β-hexaboron monoxide; DFT-HSE06; calculated least direct gap 2.97 eV